DFT results

Task: estimate the HSE06-D3(BJ)//r²SCAN+rVV10 result for N,N-dimethylaniline adsorbed on amorphous Si3N4 with 4.3 NH2 and 4.3 NH per nm² (1.16 nm² cell) (remark: not checked against measurements; one patch of a glass that a learned potential made; the reference surface relaxed to a lower form; the slab has a lower form).
Answer: molecular adsorption energy (negative if bound) -0.90 eV

Task: estimate the optB88-vdW//r²SCAN+rVV10 result for methoxo(methyl)bis(methylcyclopentadienyl)hafnium adsorbed on a full inhibitor layer of aniline (bound by aniline → C6H6N* + ½ H2; 5.4 per nm²) on pristine Cu(111) (cell footprint 1.48 nm²) (remark: not checked against measurements).
Answer: molecular adsorption energy (negative if bound) -0.82 eV

Task: estimate the optB88-vdW//r²SCAN+rVV10 result for (dimethylamino)trimethylsilane adsorbed on amorphous SiO2 after drying, with exposed, strained Si and a free OH coverage of 1.4 per nm² (cell footprint 1.45 nm²) (remark: not checked against measurements; one patch of a glass that a learned potential made; the slab has a lower form).
Answer: molecular adsorption energy (negative if bound) -1.95 eV

Q: What does rev-vdW-DF2//r²SCAN+rVV10 give for tetrakis(dimethylamido)hafnium adsorbed on a full inhibitor layer of pyridine (bound by pyridine → pyridine*; 2.5 per nm²), less one molecule per cell, on bare Ru(0001) (1.57 nm² cell) (remark: not checked against measurements)?
A: The molecular adsorption energy (negative if bound) is -1.00 eV.

Q: What does optB88-vdW//r²SCAN+rVV10 give for tetrakis(ethylmethylamido)hafnium adsorbed on a full inhibitor layer of acetic acid (bound by AcOH + OH* → C2H3O2* + H2O; 6.7 per nm²), less one molecule per cell, on amorphous HfO2 with 6.7 OH per 100 Å² of surface (cell footprint 1.19 nm²) (remark: not checked against measurements; crowded by its periodic images; one patch of a glass that a learned potential made)?
A: The molecular adsorption energy (negative if bound) is -1.15 eV.

Q: What does HSE06-D3(BJ)//r²SCAN+rVV10 give for bis(tert-butylimido)bis(dimethylamido)molybdenum adsorbed on a full inhibitor layer of butylphosphonic acid (bound by BuPO3H2 + OH* → PC4H10O3* + H2O; 5.4 per nm²), less one molecule per cell, on amorphous Al2O3 with 7.2 OH per 100 Å² of surface (cell footprint 1.11 nm²) (remark: not checked against measurements; crowded by its periodic images; one patch of a glass that a learned potential made; the reference layer relaxed to a lower form; the slab has a lower form)?
A: The molecular adsorption energy (negative if bound) is -0.88 eV.

Q: What does rev-vdW-DF2//r²SCAN+rVV10 give for tricarbonyl(2,3-dimethylbutadiene)ruthenium adsorbed on a full inhibitor layer of butanethiol (bound by BuSH → C4H9S* + ½ H2; 5.6 per nm²) on TiN (100), bare (cell footprint 1.78 nm²) (remark: not checked against measurements; its electronic state is in doubt; the reference layer relaxed to a lower form)?
A: The molecular adsorption energy (negative if bound) is -0.40 eV.

Q: What does rev-vdW-DF2//r²SCAN+rVV10 give for HfCl4 adsorbed on a full inhibitor layer of 1-hexene (bound by BuCHCH2 → C6H11* + ½ H2; 3.4 per nm²) on bare W(110) (1.48 nm² cell) (remark: not checked against measurements)?
A: The molecular adsorption energy (negative if bound) is -0.45 eV.

Task: estimate the optB88-vdW//r²SCAN+rVV10 result for MoO2Cl2 adsorbed on a full inhibitor layer of trimethoxy(propyl)silane (bound by Si(nPr)(OMe)3 → SiC5H13O2* + CH2O* + ½ H2; 2.0 per nm²) on pristine Mo(110) (cell footprint 1.54 nm²) (remark: not checked against measurements; it binds more strongly between the inhibitors; the adsorbed precursor is ionized, so this holds only at about one per cell).
Answer: molecular adsorption energy (negative if bound) -1.18 eV